{"formula": "Sr4As2ClBr", "sg": "P2/m", "xc": "hybrid DFT (HSE06)", "shear modulus (Hill average) [GPa]": 17.52, "Young's modulus (Hill average) [GPa]": 43.81, "Poisson's ratio (Hill average)": 0.250, "longitudinal speed of sound in a polycrystal [km/s]": 3.661, "transverse speed of sound in a polycrystal [km/s]": 2.112, "elastic Debye temperature [K]": 218.7}
{"formula": "Rb3K2CuP2", "sg": "R-3m", "xc": "GAM", "shear modulus (Hill average) [GPa]": 7.86, "Young's modulus (Hill average) [GPa]": 20.41, "elastic constant C11 [GPa]": 30.40, "elastic constant C12 [GPa]": 13.36, "elastic constant C13 [GPa]": 5.73, "elastic constant C33 [GPa]": 41.20}
{"formula": "Bi2ZnF12", "sg": "P-1", "xc": "rVV10", "shear modulus (Hill average) [GPa]": 15.40, "Young's modulus (Hill average) [GPa]": 38.33, "Poisson's ratio (Hill average)": 0.244}
{"formula": "Ag2HgSnS3Te", "sg": "Cm", "xc": "DFT (PBEsol)", "shear modulus (Hill average) [GPa]": 14.25, "Young's modulus (Hill average) [GPa]": 39.09, "Poisson's ratio (Hill average)": 0.372, "longitudinal speed of sound in a polycrystal [km/s]": 3.381, "transverse speed of sound in a polycrystal [km/s]": 1.527, "elastic Debye temperature [K]": 173.6}
{"formula": "WTa2Ge6", "sg": "C222", "xc": "MACE-MPA-0 (machine-learned potential)", "shear modulus (Hill average) [GPa]": 111.5, "Young's modulus (Hill average) [GPa]": 276.9, "Poisson's ratio (Hill average)": 0.242, "longitudinal speed of sound in a polycrystal [km/s]": 5.359, "transverse speed of sound in a polycrystal [km/s]": 3.128, "elastic Debye temperature [K]": 410.8}
{"formula": "ZnSbI", "sg": "Cmcm", "xc": "PET-OMAD-S+D3(BJ) (machine-learned potential)", "shear modulus (Hill average) [GPa]": 14.91, "Young's modulus (Hill average) [GPa]": 38.05, "Poisson's ratio (Hill average)": 0.276}
{"formula": "Sn2Pb3STe4", "sg": "R3m", "xc": "DFT (PBEsol)", "shear modulus (Hill average) [GPa]": 27.87, "Young's modulus (Hill average) [GPa]": 69.97, "elastic constant C11 [GPa]": 82.65, "elastic constant C12 [GPa]": 24.90, "elastic constant C13 [GPa]": 36.60}
{"formula": "BiAc2Li4Rb2Sb3", "sg": "Cm", "xc": "SevenNet-l3i5 (machine-learned potential)", "shear modulus (Hill average) [GPa]": 6.32, "Young's modulus (Hill average) [GPa]": 16.62, "highest zone-centre vibration of the computed cell [cm⁻¹]": 308.4, "energy of mixing from RbLi2AcBi2 and RbLi2AcSb2 in the P-3m1 structure [meV/atom]": 2.439, "Poisson's ratio (Hill average)": 0.316, "longitudinal speed of sound in a polycrystal [km/s]": 2.153}
{"formula": "Ag4Cd6Sr", "sg": "P-6m2", "xc": "PET-OMat-S (machine-learned potential)", "shear modulus (Hill average) [GPa]": 6.33, "Young's modulus (Hill average) [GPa]": 18.26, "elastic constant C11 [GPa]": 58.76, "elastic constant C12 [GPa]": 52.66, "elastic constant C13 [GPa]": 44.13, "elastic constant C33 [GPa]": 69.95}
{"formula": "Ga2AuPt", "sg": "Pmc2_1", "xc": "SevenNet-l3i5 (machine-learned potential)", "shear modulus (Hill average) [GPa]": 20.43, "Young's modulus (Hill average) [GPa]": 57.44, "Poisson's ratio (Hill average)": 0.406, "longitudinal speed of sound in a polycrystal [km/s]": 3.204, "transverse speed of sound in a polycrystal [km/s]": 1.277, "elastic Debye temperature [K]": 165.5}
{"formula": "LiLuS2", "sg": "R-3m", "xc": "hybrid DFT (HSE06)", "shear modulus (Hill average) [GPa]": 33.33, "Young's modulus (Hill average) [GPa]": 82.63, "elastic constant C11 [GPa]": 127.3, "elastic constant C12 [GPa]": 32.21, "elastic constant C13 [GPa]": 21.67, "elastic constant C33 [GPa]": 83.00}
{"formula": "Zn2Ge3O8", "sg": "C2/m", "xc": "DFT (PBEsol)", "shear modulus (Hill average) [GPa]": 45.04, "Young's modulus (Hill average) [GPa]": 123.6, "Poisson's ratio (Hill average)": 0.372, "longitudinal speed of sound in a polycrystal [km/s]": 6.152, "transverse speed of sound in a polycrystal [km/s]": 2.776}
{"formula": "Pb4SrSe4S", "sg": "Immm", "xc": "PET-OMat-S (machine-learned potential)", "shear modulus (Hill average) [GPa]": 23.95, "Young's modulus (Hill average) [GPa]": 61.22, "highest zone-centre vibration of the computed cell [cm⁻¹]": 180.6, "energy of mixing from SrPb4Se5 and SrPb4S5 in the Immm structure [meV/atom]": 2.028, "Poisson's ratio (Hill average)": 0.278, "longitudinal speed of sound in a polycrystal [km/s]": 3.321}
{"formula": "Au6Pd2Ta", "sg": "C2/m", "xc": "MACE-MPA-0 (machine-learned potential)", "shear modulus (Hill average) [GPa]": 37.45, "Young's modulus (Hill average) [GPa]": 103.7, "Poisson's ratio (Hill average)": 0.384, "longitudinal speed of sound in a polycrystal [km/s]": 3.436, "transverse speed of sound in a polycrystal [km/s]": 1.491, "elastic Debye temperature [K]": 194.0}
{"formula": "In2BP3", "sg": "I-4m2", "xc": "DFT (PBEsol)", "shear modulus (Hill average) [GPa]": 40.80, "Young's modulus (Hill average) [GPa]": 105.8, "elastic constant C11 [GPa]": 142.6, "elastic constant C12 [GPa]": 40.55, "elastic constant C13 [GPa]": 66.10}
{"formula": "CuNiScMg", "sg": "F-43m", "xc": "PET-OMat-S (machine-learned potential)", "shear modulus (Hill average) [GPa]": 35.15, "Young's modulus (Hill average) [GPa]": 93.36, "elastic constant C11 [GPa]": 119.4, "elastic constant C12 [GPa]": 75.91, "elastic constant C44 [GPa]": 48.50, "Poisson's ratio (Hill average)": 0.328}